DFT results

Within r²SCAN, Mg solute at the Σ13 (431)/[-111] symmetrical tilt grain boundary of fcc Cu (Cu substitutional site, 1.6 Å off the boundary plane, 1 solute/0.98 nm²) (remark: this method missed its lab check) is found to have a segregation energy from a substitutional site in bulk Cu (negative if bound) of -0.54 eV.